{"formula": "phosphosilicate glass with one P to eight Si (modelled as Si32P4O74)", "case": "one Cl2 molecule, at one cell's lowest site, centred 2.67 Å from the nearest atom of the undisturbed glass, closest contact Cl to O 2.84 Å", "xc": "rev-vdW-DF2 on r²SCAN+rVV10 geometries", "remark": "not checked against measurements; the glass is a bond-switching model", "ΔE_sol (free gas → dissolved state, negative if exothermic) [eV]": 0.09}
{"formula": "Ba atom inserted into amorphous Si₃N₄", "case": "charge state +2, EF at midgap, averaged over the lowest-energy site of each cell", "xc": "HSE06 on r²SCAN geometries", "remark": "not checked against measurements; a learned potential made the glass; the guest binds to a flaw of the glass in some cells", "solution energy with a gas-phase Ba atom as reference [eV]": -2.75}